Computed values

Calculations on a (110) thin film of NbNi2Sn (t ≈ 11 Å, outermost Sn atoms replaced with Ge) with BEEF-vdW yield a density of states within about 0.2 eV of the Fermi energy of 0.650 states/eV per atom.